Computed values

According to r2SCAN meta-GGA, interstitial oxygen in amorphous indium zinc oxide (In:Zn = 1:3) (at a site where it rests at charge 0 as a peroxide ion, with O bonded to Zn at 1.98 Å, In at 2.18 Å, and O bonded to Zn at 1.94 Å, Zn at 2.08 Å, In at 2.27 Å, Fermi level at the conduction band minimum, against ½O2) (remark: a learned potential made the glass; not checked against measurements, and a related check on crystals missed; one site in one model; includes a lasting rearrangement of the glass) has a formation energy (charge 0) of 0.67 eV.
According to DD-r2SCAN + one-dimensional multiphonon theory with HSE06 coupling, Si-site B (B(Si)) in 4H-SiC (Si_h site, net magnetic moment 1 μB when the charge is 0 and 0 μB when it is -1) (remark: from an extrapolated curve; near or past the s-wave limit, so it only shows fast capture; such values missed their lab check badly, and real capture can be far faster) has a direct multiphonon capture cross-section at 300 K (hole capture at charge -1) of 2.4e-12 cm².
According to r2SCAN on r2SCAN+rVV10 geometries, reacted SF6 (split into F2S (on Ta) and 4 × F (on Ta)) on bare cubic TaN(100), distorted (coverage 0.65 per nm²) (remark: the thin slab distorts; the surface is metastable, as it has a lower form; other products may be lower) has a work function with the adsorbate of 4.31 eV.
According to HSE06 hybrid DFT, O-site C (C(O)) in α-quartz SiO2 (charge -1, spin 1/2, about C1 symmetry, nucleus: Si with 3 O at 1.64 to 1.65 Å and 1 C at 1.74 Å, 1.74 Å from the atom with the most spin) has a net spin on the atom (in its Voronoi cell) of 0.042 electrons, a net s spin on the atom (in its PAW sphere) of -0.005 electrons, a net p spin on the atom (in its PAW sphere) of 0.003 electrons and a net d spin on the atom (in its PAW sphere) of 0.015 electrons.
According to optB88-vdW//r2SCAN+rVV10, the reaction HfCp(NMe2)3 → Hf(C5H5)(NMe2)2* + NMe2* (HfCp(NMe2)3 = (cyclopentadienyl)tris(dimethylamido)hafnium) at a full inhibitor layer of trimethylamine (bound by NMe3 → C3H8N* + ½ H2; 3.2 per nm²) on Ru(0001) (clean surface) (A = 1.57 nm² per cell) (remark: not checked against measurements; a product has no bond to the surface, and might desorb; other bonds change too; the inhibitors move aside, over an unknown barrier) has a reaction energy (from the separated reactants to the adsorbed products) of 0.77 eV.
At the r2SCAN+rVV10 level, MoCl5 adsorbed on a full inhibitor layer of ethanol (bound by EtOH → C2H5O* + ½ H2; 4.2 per nm²), less one molecule per cell, on Pt(111) (clean surface) (A = 1.67 nm² per cell) shows a shortest distance from the molecule's Cl to the surface's Pt of 2.38 Å, a shortest distance from the molecule's Mo to an inhibitor's O of 2.24 Å, a height of the precursor's Mo above the undisturbed layer's top heavy atom of 1.0 Å and a net Bader charge of the adsorbed molecule of -0.66 e.
According to rev-vdW-DF2, an ordered monolayer of the carboxylic acid C11H5F17O2 (R-COOH → RCOO* + H*, R = 1H,1H,2H,2H-perfluorodecyl, H* on a surface anion) on (-111) face of bare monoclinic HfO2 (molecules packed at 3.44 per nm², 3 to a cell) (remark: this kind of calculation missed its lab check; such changes were mostly too negative) has a change in work function on coating (the step in the vacuum level, with no band bending) of -0.48 eV.
At the LAK on r2SCAN geometries level, an O atom (bonded to 1 In and 2 Zn at 1.86 to 2.05 Å) in low-density a-InGaZnO4 model with ρ = 5.24 g·cm⁻³ (pristine, quenched model 3) (remark: such values missed their lab check; a learned potential made the glass) shows a quadrupole coupling C_Q of ¹⁷O of 3.88 MHz.
According to PBEsol ΔSCF on r2SCAN+rVV10 geometries, an F atom (in FS; bonded to S) of reacted SF6 (split into FS (on W) and 5 × F (on W)) on bare W(110) slab (θ = 0.88 nm⁻²) (remark: not checked against measurements; other products may be lower) has a core-level F 1s binding-energy shift (relative to F bonded to S in gaseous SF6, after adding the adsorbate-free surface's work function) of -6.89 eV.
According to r2SCAN-D4//PBE0-D3(BJ), gaseous WHF3 has an energy of the broken-symmetry singlet relative to the triplet of 34.1 kJ/mol.
According to B2GP-PLYP-D3(BJ)//ωB97X-D3(BJ), the gas-phase ion-pair formation e⁻ + ZnCl(OMe) → ZnCl⁻ + OCH3⁺ (rearranged) + e⁻ (remark: not checked against measurements) has a thermochemical threshold energy at 0 K of 8.56 eV.
At the r2SCAN meta-GGA level, a Ga atom (bonded to 4 O; 3.76 Å from the defect) at interstitial H (charge +1; as a hydroxyl; nearest metals Ga at 2.4 Å, Ga at 2.6 Å, Ga at 2.6 Å, Ga at 3.1 Å and Ga at 3.4 Å) in amorphous form of Ga2O3 (remark: such values missed their lab check; a learned potential made the glass; includes a lasting rearrangement of the glass) shows a quadrupole coupling C_Q of ⁷¹Ga of 37.3 MHz and a field-gradient asymmetry η of 0.43.
At the r2SCAN+rVV10 level, tetragonal P42/nmc ZrO2 with Sr substituting 3.12% of the cation sites and charge-compensating vacancies on 1.56% of the O sites (epitaxially strained to the (111) plane of the polar phase at -3% biaxial strain, in its own lowest-energy orientation, single Zr31SrO63 SQS) (remark: the tetragonal cell is distorted, and is tetragonal only on average) shows an effective coordination number of Sr of 6.8, a mean bond length of Sr of 2.448 Å, an effective coordination number of Zr of 6.4, a mean bond length of Zr of 2.134 Å, an effective coordination number of O of 3.2 and a mean bond length of O of 2.139 Å.
According to binary-encounter-Bethe (BEB) theory on Hartree-Fock orbitals with an ωB97M-V threshold, gaseous MoH2Cl4 (name: tetrachlorodihydridomolybdenum) (remark: not checked against measurements; Hartree-Fock's electronic state may differ from DFT's) has a total electron-impact ionization cross section at 12 eV of 0.197 Å², a total electron-impact ionization cross section at 15 eV of 1.66 Å², a total electron-impact ionization cross section at 20 eV of 5.78 Å², a total electron-impact ionization cross section at 30 eV of 11.4 Å², a total electron-impact ionization cross section at 50 eV of 15.9 Å² and a total electron-impact ionization cross section at 70 eV of 16.8 Å².
According to scalar-relativistic r2SCAN, a two-atom system of uncharged Pd and Pb in free space (lowest unrestricted SCF solution located) (remark: spin-contaminated, so the true ground state's may differ) has a net number of unpaired spins (0.6 Å apart) of 0.00.
At the harmonic transition-state theory on rev-vdW-DF2 level, SiBr3CH3(ads) → SiBr2CH3(ads) + Br(ads) on Si-terminated TaSi2(10-12) (remark: this method missed its lab check on barriers) shows a log10 of the forward rate constant in s⁻¹ (200 °C) of 8.1, a log10 of the forward rate constant in s⁻¹ (300 °C) of 8.8, a log10 of the forward rate constant in s⁻¹ (400 °C) of 9.4, a log10 of the backward rate constant in s⁻¹ (300 °C, per site at unit coverages) of -1.0 and a log10 of the reaction probability per collision from the gas (300 °C) of -4.0.
According to r2SCAN+rVV10, a 4-layer stack of InSe in AbbA BccB CaaC AbbA stacking (site letters run upward, anions uppercase, doped between two symmetric gate electrodes, Fermi statistics at 300 K, nuclei fixed, step = V_above − V_below with each vacuum potential extrapolated to mid-height between the outermost atoms) (remark: this method missed its lab check) has an electrostatic potential step with 3×10¹³ electrons per cm² of -15.3 mV.
At the rev-vdW-DF2//r2SCAN+rVV10 level, the reaction Y(hfac)2* + F* → Y vacancy + YF(hfac)2(g) at a top Y atom (originally bonded to 8 F) on YF3(010) (surface area of 1.66 nm² per cell) (remark: not checked against measurements; a state may be metastable) shows a desorption energy of the etch product of 4.42 eV.
According to r2SCAN+rVV10, the reaction Si3H8(g) + H* → Si2H5* + SiH4(g) (exchange with a surface group; the molecule's Si atom gives one of its own H atoms to the leaving group, and takes the surface's) at a surface Si atom at a step's edge on H-passivated Si(001)-(2×1) with nonrebonded SB step edges (A = 4.73 nm² per surface cell) has a Si-Si distance at the transition state (a bond that the reaction forms) of 3.14 Å, a Si-H distance at the transition state (a bond that the reaction forms, shorter of two) of 1.60 Å, a Si-H distance at the transition state (a bond that the reaction forms, longer of two) of 2.24 Å, a Si-Si distance at the transition state (a bond that the reaction breaks) of 2.82 Å, a Si-H distance at the transition state (a bond that the reaction breaks, shorter of two) of 1.52 Å and a Si-H distance at the transition state (a bond that the reaction breaks, longer of two) of 1.70 Å.
According to PBEsol on HSE06 geometries, the Al self-interstitial (Al(i)) in AlN (charge +2, spin 1/2, about C3v symmetry, nucleus: Al with 3 N at 1.83 Å and 6 Al at 2.41 Å, part of the defect and with the most spin) (remark: this charge is never the stable one; the isotropic part lacks core polarization) has an isotropic ²⁷Al hyperfine coupling a of 949 MHz and an axial ²⁷Al hyperfine coupling b (A∥ = a + 2b) of 42.7 MHz.
At the ωB97M-V//PBE0-D3(BJ) level, the gas-phase reaction HfCp(OEt)3 → HfCp(OEt)2 + OEt (remark: not checked against measurements) shows a bond dissociation enthalpy at 298 K of 465.0 kJ/mol, a Gibbs energy of reaction at 298 K and 1 bar of 407 kJ/mol, a Gibbs energy of reaction at 500 K and 1 bar of 365 kJ/mol and a Gibbs energy of reaction at 700 K and 1 bar of 323 kJ/mol.
At the ωB97X-D3(BJ) level, gaseous BCl(OMe) (name: chloro(methoxo)boron) shows a Hirshfeld charge on the B atom of 0.13 e, a Hirshfeld charge on the Cl atom of -0.09 e, a Hirshfeld charge on the methoxo ligand of -0.04 e, a Hirshfeld spin population on the B atom of 0.74, a Hirshfeld spin population on the Cl atom of 0.14 and a Hirshfeld spin population on the methoxo ligand of 0.13.
At the LAK on r2SCAN geometries level, an O atom (bonded to 3 Ga; 2.94 Å from the defect) at an O vacancy holding one H (charge +1; as H on metal; the missing O was bonded to 3 Ga; nearest metals Ga at 1.8 Å, Ga at 2.0 Å, Ga at 2.2 Å, Ga at 3.1 Å and Zn at 3.1 Å) in amorphous In-Ga-Zn oxide (In:Ga:Zn = 1:4:1) (remark: such values missed their lab check; a learned potential made the glass) shows a quadrupole coupling C_Q of ¹⁷O of 4.84 MHz.
At the HSE06 hybrid DFT level, interstitial C near the interface of SiO2 on the polar faces of 4H-SiC (4.5 Å into the amorphous SiO2 from interface 2, the C face, (000-1), of 4H-SiC against SiO2, bonded to 1 O + 1 Si at charge +2, bonded to 1 O + 2 Si at charge -2, Fermi level at the VBM of 4H-SiC, against graphite) (remark: one site in one model; not converged with the cell's size; not checked against measurements) shows a formation energy (charge -1) of 7.39 eV.
According to scalar-relativistic r2SCAN, an isolated pair of neutral P and Ga atoms (lowest electronic state found, spin-unrestricted) has a net number of unpaired spins (1.1 Å apart) of 0.00, a net number of unpaired spins (1.2 Å apart) of 0.00, a net number of unpaired spins (1.3 Å apart) of 0.00, a net number of unpaired spins (1.4 Å apart) of 0.00, a net number of unpaired spins (1.5 Å apart) of 0.00 and a net number of unpaired spins (1.6 Å apart) of 0.00.
According to r2SCAN meta-GGA, Y-substituted wurtzite Al0.75Sc0.25N (8.33% cation-site substitution) ((0001)-oriented film at +3% biaxial strain, single Al32Sc12Y4N48 special quasirandom structure, lowest unconstrained polarization-switching path found for 48 formula units) (remark: not checked against measurements) has a switching barrier of 45.2 meV per formula unit.
At the r2SCAN meta-GGA level, a Zn atom (bonded to 4 O; 3.80 Å from the defect) at an O vacancy holding two H (charge +2; as one H on metal and a hydroxyl; the missing O was bonded to 1 In, 1 Ga and 2 Zn; nearest metals Ga at 1.9 Å, Zn at 2.0 Å, Zn at 2.2 Å, In at 3.1 Å and Ga at 3.5 Å) in a-In–Ga–Zn–O with cation ratio In:Ga:Zn = 1:3:6 (remark: such values missed their lab check; a learned potential made the glass; the sign means little, as η is near 1) shows a quadrupole coupling C_Q of ⁶⁷Zn of 13.5 MHz and a field-gradient asymmetry η of 0.94.
At the r2SCAN ΔSCF level, Ag on Zn's site next to interstitial Zn in wurtzite ZnO (space group P63mc) (charge +1, atom: Ag with 5 O at 2.12 to 2.59 Å and 5 Zn at 2.40 to 2.66 Å, part of the defect) (remark: such values missed their lab check, which had only other elements) shows a core-level Ag 3d binding-energy shift (relative to Ag on Zn's site at charge -1) of 2.36 eV, an initial-state part of the Ag 3d shift (relative to Ag on Zn's site at charge -1) of 2.55 eV and a final-state (screening) part of the Ag 3d shift (relative to Ag on Zn's site at charge -1) of -0.19 eV.
At the rev-vdW-DF2 level, splitting of Si(CH3)2* into co-products SiCH3* and CH3* on the (111) face of iridium (remark: not checked against measurements) shows a reaction energy (each species adsorbed separately) of -0.41 eV.
According to r2SCAN on HSE06 geometries, a vacancy of B in BN (space group F-43m) (charge 0, spin 3/2, about Td symmetry, nucleus: B with 4 N at 1.56 Å, 2.88 Å from the atom with the most spin, mean of 12 alike) (remark: in a test radical the isotropic part was over 25% off the all-electron value) has an isotropic ¹¹B hyperfine coupling a of -0.98 MHz and an axial ¹¹B hyperfine coupling b (A∥ = a + 2b) of 0.30 MHz.
According to r2SCAN+rVV10, perovskite-phase CaTiO3 with Sc occupying 1 of the Ti sites and F occupying 1 of the O sites in 8 formula units (lowest-energy configuration found, zero stress, space group P1) (remark: not checked against measurements) has a share of O in the valence band edge of 0.94 and a share of Ti in the conduction band edge of 0.95.
At the r2SCAN+rVV10 on rev-vdW-DF2 geometries level, an ordered monolayer of the phosphonic acid C11H25O4P (R-PO(OH)2 → RPO3H* + H*, R = 11-hydroxyundecyl, H* on a surface anion) on α-Al2O3 (surface orientation (0001), no adsorbates) (remark: this kind of calculation missed its lab check; at one density or more, protons moved, so the layer isn't quite the equation's product; at one density or more, includes a rearrangement of the surface) shows a packing density with the lowest energy per molecule (out of 2.56, 3.41 and 5.11) of 2.56 molecules/nm².